ScAu3 (001) (Pmmn, No. 59), 14.9 Å film; LDA (remark: doubtful: it includes the strain energy of another functional's geometry); surface energy 1.39 J/m²
Rb3O4F (I4/mmm), (110) surface, 11.4 Å film; LDA; surface energy 0.23 J/m²
K2TeSe3 (001) (P2_1/c, No. 14), 12.5 Å film; PET-OMAD-S (machine-learned potential); surface energy 0.11 J/m²
Zr8Au (I4/mmm), (100) surface, 4.8 Å film; PET-OMAD-S (machine-learned potential); surface energy 1.79 J/m²
Sc5PtAu4 (P4/mmm), (101) surface, 6.6 Å film; r²SCAN; surface energy 1.48 J/m²
MnPd10 (C2/m), (001) surface, 17.7 Å film; r²SCAN (remark: doubtful); surface energy 1.82 J/m²
Zn2SeTe (110) (I-42d, No. 122), 14.5 Å film; SOGGA (remark: doubtful: it includes the strain energy of another functional's geometry); surface energy 0.38 J/m²
CuIn4 (001) (P4/nbm, No. 125), 5.8 Å film; MACE-MPA-0 (machine-learned potential); surface energy 0.38 J/m²
Co2PdNi (100) (I-4m2, No. 119), 7.3 Å film; r²SCAN; surface energy 2.22 J/m²
PtPd5Cu6 (Cmmm), (010) surface, 6.3 Å film; GGA-PBEsol; surface energy 1.81 J/m²
HfZr2SiC4 (11-20) (P3m1, No. 156), 6.9 Å film; r²SCAN; surface energy 1.58 J/m²
SrGe2 (R-3m), (11-20) surface, 8.2 Å film; HSE (remark: doubtful: it includes the strain energy of another functional's geometry); surface energy 0.71 J/m²
CaLa2Zn (010) (Immm, No. 71), 10.8 Å film; PET-OMat-S (machine-learned potential); surface energy 0.45 J/m²
Ga4AlN3P2 (100) (C2, No. 5), 7.7 Å film; HSE (remark: doubtful: it includes the strain energy of another functional's geometry); surface energy 1.76 J/m²
Au6Ag5Ge (010) (C2/m, No. 12), 4.3 Å film; MACE-MPA-0 (machine-learned potential); surface energy 0.84 J/m²
RuCo2Ag (11-20) (P3m1, No. 156), 7.9 Å film; SevenNet-0 (machine-learned potential); surface energy 1.76 J/m²